Compound; Symmetry; Theory; Calculated bandgap energy [eV]
MgZnSnO4; I-42d; HSE06; 4.03
InSbO4 (indium antimonate); P4/m; r2SCAN; 2.19
SrCuZnGaS4; P31; HSE06; 2.76
Ti6Ga2O; Fm-3m; HSE06 with spin-orbit coupling; 0.31
La6AgSb5; I4/mmm; r2SCAN; 0.00
Zr2Mo2C3; C2/m; r2SCAN; 0.00
LuSnF7; P21/c; DD-RSH-CAM with spin-orbit coupling; 11.75
K2CuH3; P21/c; r2SCAN; 1.78
Li2YSiN3; C2/m; HSE06; 3.58
Rb2CrSe3; C2/m; HSE06; 1.80
La5Al3Ti3O18; P-1; HSE06; 4.76
Mn8WSi15O40; P-1; r2SCAN+U; 2.66